[r2SCAN] CuAl₄As₃Te₂ (space group I-4m2, No. 119): magnetic moment = 0.00 μB/atom
[r²SCAN+rVV10] Hf₃Nb₃Sb₂ (space group R32, No. 155): magnetic moment = 0.00 μB/atom
[PBE0] NaAlSi6O(CN2)4N6 (space group P21): magnetic moment = 0.00 μB/atom
[r²SCAN+rVV10] GeSi₂ (space group I4₁/amd, No. 141): magnetic moment = 0.00 μB/atom
[r2SCAN] bixbyite Al₂O₃ (space group Ia-3, No. 206): magnetic moment = 0.00 μB/atom
[r2SCAN] PtPHSe (space group Pc, No. 7): magnetic moment = 0.00 μB/atom
[r2SCAN] TiNb₂O₆ (space group P4₂/mnm, No. 136): magnetic moment = 0.00 μB/atom
[r²SCAN+rVV10] TiNb₃Te₃I₅ (space group Cm, No. 8): magnetic moment = 0.00 μB/atom
[r²SCAN+U] Cu₂MnTi₂O₈ (space group C2/m, No. 12) (remark: the magnetic order is undecided): magnetic moment = 0.00 μB/atom
[r2SCAN] MgZnSi (space group Cmmm): magnetic moment = 0.00 μB/atom
[r2SCAN] LiZn₃ (space group P6/mmm, No. 191): magnetic moment = 0.00 μB/atom
[r2SCAN] ZnGa₄Se₅ (space group P-3m1, No. 164): magnetic moment = 0.00 μB/atom
[r2SCAN] MgAg₃ (space group P6₃/mmc, No. 194): magnetic moment = 0.00 μB/atom
[HSE06] Mg7Ge2Bi2 (space group R-3m): magnetic moment = 0.00 μB/atom
[r2SCAN] Nb6GeSb (space group Pm-3): magnetic moment = 0.00 μB/atom
[r2SCAN] Zn₂In₃ (space group I-43d, No. 220): magnetic moment = 0.00 μB/atom
[r2SCAN] Ra₃AlN₃ (space group P6₃/m, No. 176): magnetic moment = 0.00 μB/atom
[r2SCAN] Li₂LaAlS₄ (space group I-42m, No. 121): magnetic moment = 0.00 μB/atom
[r²SCAN+U] LiNi₃O₄ (space group Pm-3m, No. 221) (remark: the magnetic order is undecided): magnetic moment = 0.21 μB/atom
[r2SCAN] TlAuGeTe3 (space group I422): magnetic moment = 0.00 μB/atom
[r2SCAN] Cs4SeCl2 (space group Cmmm): magnetic moment = 0.00 μB/atom
[r2SCAN] RbCuHfS3 (space group Cmcm): magnetic moment = 0.00 μB/atom
[HSE06] Ta₂Ir₂GaAs (space group I-42d, No. 122): magnetic moment = 0.00 μB/atom
[r2SCAN] Ho6WO12 (space group R-3) (remark: 4f moments left out): magnetic moment = 0.00 μB/atom